compound  symmetry  system  functional  result
ordered Hf₂NiAs₀.₂₅P₀.₇₅  Cm  -  PBEsol  formation energy -0.99 eV per atom
Sc₂Sr₂O₅  C2/m  (110)-oriented surface, 7.7 Å film  r²SCAN  theoretical band gap 3.30 eV